Computed values

With r2SCAN+rVV10, we obtain for HCOOH adsorbed on bare bixbyite In2O3(111) (coverage 0.56 per nm², intact) (remark: at best metastable, as a reacted form is lower in r2SCAN+rVV10; a bond of the surface opens) a shortest O_ads–In_surf bond distance of 2.17 angstrom, a shortest C_ads–O_surf bond distance of 1.35 angstrom, a maximum adsorption-induced C–O bond length change of 0.233 angstrom, a maximum adsorption-induced O–H bond length change of -0.006 angstrom and a maximum adsorption-induced C–H bond length change of 0.002 angstrom.